{"compound": "orthorhombic VB(010)/cubic GaN(110)", "method": "r²SCAN+rVV10", "shortest interfacial contact distance [Å]": 1.85, "interface dipole potential [eV]": -0.71}
{"compound": "rhombohedral As(0001)/tetragonal CuAlS2(101)", "method": "r²SCAN+rVV10", "remark": "this method failed a lab check: work of separation", "interface separation energy [J m⁻²]": 0.35}
{"compound": "Pmmn Cu3Sn(001) on R-3m RbDyO2(10-11)", "method": "r²SCAN+rVV10", "shortest interfacial contact distance [Å]": 2.11, "interface dipole potential [eV]": 3.70}
{"compound": "hexagonal Hf(10-11)/orthorhombic perovskite NdScO3(001) stack", "method": "r²SCAN+rVV10 with HSE06 band edges", "remark": "this method failed a lab check: a barrier's change between two metals on one substrate; 4f levels left out", "ΦBn [eV]": 1.65, "ΦBp [eV]": 4.47}